amorphous In-Zn oxide (In:Zn = 1:1), Zn atom (bonded to 4 O; 3.94 Å from the defect) at an O vacancy holding one H (charge +1; as H on metal; the missing O was bonded to 1 In and 3 Zn; nearest metals In at 1.8 Å, Zn at 2.1 Å, Zn at 2.3 Å, Zn at 3.1 Å and Zn at 3.3 Å) / HSE06 on r2SCAN geometries (remark: such values missed their lab check; a learned potential made the glass; includes a lasting rearrangement of the glass; the sign means little, as η is near 1) / C_Q (e²qQ/h) of ⁶⁷Zn 17.2 MHz
the reaction SiH4* → SiH3* + H* on Mo(110) precovered with 1.7 acac per nm², 1.75 nm² cell, acac: acetylacetonate / optB88-vdW//rev-vdW-DF2 (remark: the same calculation in rev-vdW-DF2 missed its lab check on clean surfaces' barriers; an adsorbed state may be short-lived; the search may have missed a lower arrangement of the layer; no saddle, as the path falls straight to the products; the top lies below the separated reactants or products) / E_max(proposed path) − E(separately adsorbed products) 0.59 eV
Ge-doped wurtzite Zn0.67Mg0.33O with Ge on 4.17% of cation sites and charge-compensating vacancies on 4.17% of cation sites, 0 GPa, Zn28Mg16Ge2O48 quasirandom supercell, single configuration / r2SCAN+rVV10 (remark: not checked against measurements) / c-axis longitudinal acoustic velocity with piezoelectric stiffening 6.30 km s⁻¹
one oxygen atom introduced into the amorphous W64B20N16 structure, mean over configurations, highest saddle point along the easiest infinite (percolating) pathway / r2SCAN (remark: a learned potential made the glass) / distance from O to the nearest host atom 1.96 Å / oxygen coordination number 3.3
CoCp(CO)2 adsorbed on Ge(100)-(2×1), with one OH and one H on each dimer, and every OH on the same side of the row, coverage 0.78 per nm², reacted: CoC7H6O3 (with OH from the surface, on Ge) / rev-vdW-DF2//r2SCAN+rVV10 (remark: not checked against measurements; other products may be lower) / E_ads for reactive adsorption from the gas phase (negative if exothermic) -0.86 eV
rutile GeO2 (P42/mnm) with Mo on 2.08% of the Ge sites (7.5×10²⁰ cm⁻³), periodic array of neutral dopants, at the undoped r2SCAN lattice, no spin-orbit coupling / LAK on r2SCAN geometries (remark: not checked against measurements) / theoretical mean energy of the third-lowest majority-spin Mo d level in the gap (above the valence band edge) 2.83 eV / theoretical bottom of the third-lowest majority-spin Mo d level in the gap (above the valence band edge) 2.82 eV / theoretical top of the third-lowest majority-spin Mo d level in the gap (above the valence band edge) 2.83 eV / filling of the third-lowest majority-spin Mo d level in the gap 0.0 % / share on Mo of the third-lowest majority-spin Mo d level in the gap 77 %
a-SiO2 with F at an areal density of 4.1 × 10¹⁴ cm⁻², etch step (*O)2SiF2 + HF(g) + H2O(g) → (*O)SiF3 + *OH + H2O(g) (HF breaking the Si-O back bond, with H2O as the proton's relay; once the site has reacted with 1 HF), Si site with initial bond lengths Si-F 1.56, 1.57 Å and Si-O 1.60, 1.60 Å, breaking the 1.60 Å bond, 1.45 nm² cell / r2SCAN+rVV10 (remark: one edge is a state of the slab's back; one patch of a glass that a learned potential made; one site of one small amorphous model; the surface is metastable, as it has a lower form) / energy of the highest occupied state of the initial slab, referenced to vacuum -8.84 eV / lowest unoccupied level of the slab relative to the vacuum level before reaction -2.33 eV / highest occupied energy level of the slab relative to vacuum after the reaction step and removal of any gaseous product -8.70 eV / vacuum-referenced energy of the slab's lowest unoccupied state after reaction and desorption of any volatile product -2.14 eV
ordered Ga0.5Al0.5Sb (space group P-4m2), Si_i defect, alloy with an ordered atomic arrangement / r2SCAN+rVV10 with HSE06 band edges (remark: a lower state may be missing) / E_ZPL (hole capture, initial charge 0) 0.55 eV / relaxation energy for hole capture in charge state 0 0.29 eV / mean phonon energy Eph for capture of a hole by the 0 charge state 19 meV / crossing-point barrier for nonradiative multiphonon hole capture by the center in charge state 0 0.06 eV
a-Si2N2O with 1.7 NH2/nm², 3.4 OH/nm² and 3.4 NH/nm², surface N atom (bonded to 2 Si, and to O of the adsorbate; 3.4 Å below the adsorbate-free surface's top heavy atom) beside reacted O2 (split into O (on N) and O (on Si)), surface coverage 0.85 nm⁻² / r2SCAN on r2SCAN+rVV10 geometries (remark: one small patch, and a learned potential made the glass; the surface is metastable, as it has a lower form; other products may be lower; less sure, as electrons probably drifted into a level that the hole pulls down) / Bader charge on core-ionised N, counting the hole's positive charge -0.95 e
amorphous In-Ga-Zn-O (In:Ga:Zn = 1:3:6), Zn atom (bonded to 4 O; 3.72 Å from the defect) at an O vacancy (charge 0; the missing O was bonded to 1 Ga and 3 Zn; nearest metals Ga at 1.6 Å, Zn at 1.7 Å, Zn at 1.8 Å, Zn at 2.7 Å and Zn at 3.0 Å) / r2SCAN (remark: such values missed their lab check; a learned potential made the glass; the sign means little, as η is near 1) / C_Q (e²qQ/h) of ⁶⁷Zn -18.9 MHz / ηQ 0.93
wurtzite gallium mononitride, S_N–Cd_Ga complex, charge +1, spin 1/2, about C1 symmetry, nucleus: Cd with 3 N at 2.10 to 2.21 Å and 1 S at 2.40 Å, part of the defect, 2.21 Å from the atom with the most spin / PBEsol on HSE06 geometries / net spin within the atom's Voronoi cell 0.028 electrons
c-indium sesquioxide, Mg_In–Ga_In complex, charge 0, spin 1/2, on the In site with 6 O at a mean 2.18 Å and the In site with 6 O at a mean 2.19 Å, about C1 symmetry, nucleus: In with 5 O at 2.11 to 2.20 Å, 2.57 Å from the atom with the most spin / DD-PBE0 on HSE06 geometries (remark: a lower, rearranged state exists) / CQ(¹¹⁵In) -138 MHz / net spin within the atom's Voronoi cell -0.004 electrons
amorphous In-Ga-Zn-O (In:Ga:Zn = 2:3:1), O atom (neighbours Ga at 1.83 Å (which has 3 O), Ga at 1.88 Å (4 O), In at 2.47 Å (6 O); 3.23 Å from the defect) at an O vacancy (charge +1; the missing O was bonded to 1 In and 2 Ga; nearest metals Ga at 1.8 Å, In at 2.0 Å, Ga at 2.2 Å, Zn at 3.0 Å and In at 3.2 Å) / LAK on r2SCAN geometries (remark: a learned potential made the glass; this form is never the stable one in HSE06) / s-orbital spin population in the atom's PAW sphere 0.005 electrons / p-orbital spin population in the atom's PAW sphere 0.053 electrons
pristine (1-102) facet of α-phase Al2O3, C atom (in C5H7O2; bonded to O and 2 C; one of 2 alike) of reacted acetylacetone (enol) (split into C5H7O2 (on Al) and H (on O)), surface coverage 0.82 nm⁻² / r2SCAN+rVV10 (remark: other products may be lower) / r(C-O) 1.29 Å / shortest C-C bond distance 1.39 Å / maximum C–C bond length 1.50 Å / perpendicular height above the outermost heavy atom of the adsorbate-free substrate 2.5 Å
amorphous Ga-Zn mixed oxide with a molar Ga-to-Zn ratio of 1:2, Zn atom (bonded to 4 O; 3.91 Å from the defect) at interstitial H (charge -1; as H on metal; nearest metals Ga at 1.6 Å, Ga at 2.4 Å, Zn at 3.0 Å, Zn at 3.2 Å and Zn at 3.3 Å) / r2SCAN (remark: not checked against measurements; a learned potential made the glass; usually not the lowest form at this charge; includes a lasting rearrangement of the glass; without the cell's charged background, about 0.2 eV higher per unit of positive charge; with the core hole its sign may differ) / initial-state ΔBE(Zn 1s) vs. the Zn mean in the defect-free film 0.18 eV / initial-state Zn 1s core-level binding energy shift relative to the same atom in the defect-free structure 0.04 eV
Si vacancy with added 2 H near the interface of nitrided SiO2 on 4H-SiC(11-20), site 2.2 Å into 4H-SiC from slab interface 1 / HSE06 (remark: one site in one model; this method missed its lab check) / -1/-2 trap level above the valence band edge of 4H-SiC 2.25 eV
β-trisilicon tetranitride (space group P63/m), Ti_Si–Si_N complex, charge +2, spin 3/2, on the N site with 3 Si at a mean 1.74 Å, about Cs symmetry, nucleus: N with 3 Si at 1.74 to 1.76 Å and 1 Ti at 2.75 Å, 2.75 Å from the atom with the most spin, mean of 2 alike / HSE06 (remark: the ground state is unsure) / a_iso(¹⁴N) 5.11 MHz / ¹⁴N anisotropic hyperfine constant b (A∥ = a + 2b) 0.63 MHz / quadrupolar coupling constant CQ for nitrogen-14 -1.79 MHz / quadrupolar asymmetry parameter ηQ 0.20 / net spin within the atom's Voronoi cell 0.042 electrons / s-orbital spin population in the atom's PAW sphere 0.005 electrons
c-BN, substitutional copper impurity at the boron site, charge +1, spin 3/2, about Td symmetry, nucleus: B with 4 N at 1.54 to 1.57 Å, 2.61 Å from the atom with the most spin, mean of 12 alike / DD-PBE0 on HSE06 geometries / isotropic ¹¹B hyperfine coupling constant -3.87 MHz / axial part b of the boron-11 hyperfine tensor (where A∥ = a + 2b) 0.93 MHz / net spin within the atom's Voronoi cell 0.000 electrons
gas-phase ion-pair formation e⁻ + P(SiMe3)Cl2 → PCl2⁻ + SiMe3⁺ + e⁻ / ωB97M-V//ωB97X-D3(BJ) (remark: not checked against measurements) / thermodynamic threshold energy at 0 K 7.41 eV
aqueous cleavage of the Si-Si bond of Si(OH)3-SiH2PH2 (a cluster model of phosphorus-doped silicon) by water, in neat water with 3 additional explicit waters, associative route / ωB97M-V/C-PCM//B3LYP-D4 (remark: this method missed its lab check; the change with temperature is unreliable) / log10(k_Eyring/s⁻¹) per bond at 80 °C in pure water -3.4 / log10(k_Eyring/s⁻¹) per bond at 160 °C in pure water -2.1
(10-14) MnCl2 surface, reaction Mn* + 2 Cl* + H(Me2amd)(g) → Mn vacancy + MnCl(Me2amd)(g) + HCl(g) (Me2amd = N,N'-dimethylacetamidinate) at a top Mn atom (originally bonded to 5 Cl), 1.58 nm² supercell / HSE06-D3(BJ)//r2SCAN+rVV10 (remark: r2SCAN+rVV10 missed its lab check on which materials etch) / total reaction energy per atom removed 3.39 eV
substitutional N on an O site near the amorphous Al2O3/amorphous In3GaZn2O8 interface, distance to interface 1 = 0.1 Å, in a-In3GaZn2O8, nearest neighbors 1 × Al, 1 × Ga, 1 × In / HISS (remark: one site in one model; shallow levels aren't counted; includes a wider rearrangement of the stack; a more oxidized form may be more stable; its depth differs with its charge) / stable charge state at the VBM of amorphous In3GaZn2O8 5 e / equilibrium charge state at EF = EC in a-In3GaZn2O8 -1 e
amorphous In-Ga mixed oxide with a molar In-to-Ga ratio of 3:1, In atom (bonded to 5 O; to 6 O without the defect; 2.55 Å from the defect) at an O vacancy holding two H (charge 0; as two H on metals; the missing O was bonded to 2 In and 2 Ga; nearest metals Ga at 1.8 Å, In at 2.3 Å, Ga at 2.5 Å, In at 2.6 Å and Ga at 3.5 Å) / LAK on r2SCAN geometries (remark: such values missed their lab check, which had only other elements; a learned potential made the glass; the sign means little, as η is near 1) / C_Q(¹¹⁵In) -217 MHz
amorphous InGaZnO4 slab bearing 6.9 OH per square nanometer of surface, band of the O-H stretch of hydrogen-bonded OH bonded to two Zn (one mode per cell) at the reacting site before the step O-H* + O-AlCl2* → (O)2AlCl* + HCl (earlier: AlCl3 monomer binds at O-H and loses Cl as HCl), 1.2 nm² surface cell / PBEsol (remark: not checked against measurements; one small patch, and a learned potential made the glass; other bonds also changed, which the equation doesn't show; rough, from few k-points) / IR intensity per cell summed over both in-plane directions 400 km/mol